Within r²SCAN+rVV10, a surface In atom (bonded to 4 O, and to C of the adsorbate; 1.3 Å below the adsorbate-free surface's top heavy atom) beside intact adsorbed MgCp2 on amorphous InGaZnO4 with 6.9 OH per nm² (coverage 0.86 per nm²) (remark: one small patch, and a learned potential made the glass; the surface is metastable, as it has a lower form; partly dissociated, with a bond stretched by over 18%; a bond of the surface opens) is found to have a shortest In–O bond length of 2.05 angstrom, a distance from In to its farthest bonded O neighbor of 2.22 angstrom and a d(In–C_ads) of 2.31 angstrom.